DFT results

non-crystalline Si₃N₄ with 4.3 surface NH₂ and 4.3 surface NH per square nanometer, reaction Ru(chd)(CO)3 → RuC9H8O3(NH2)* (in which the surface's Si-N bond parts, with what it took from the surface in brackets; Ru(chd)(CO)3 = tricarbonyl(1,3-cyclohexadiene)ruthenium) at a full inhibitor layer of acetylacetone (enol) (bound by Hacac + NH2* → C5H7O2* + NH3; 3.4 per nm²), less one molecule per cell,, 1.16 nm² surface unit cell, gas-phase pressure of 10 Pa / transition-state theory on rev-vdW-DF2//r2SCAN+rVV10 (remark: not checked against measurements; a lower path may exist; its edge-sharing tetrahedra may be unusually reactive; one patch of a glass that a learned potential made; the slab has a lower form; with estimated vibrations) / decadic logarithm of the rate coefficient in s⁻¹ for reaction out of the adsorbed state at 250 °C: -5.7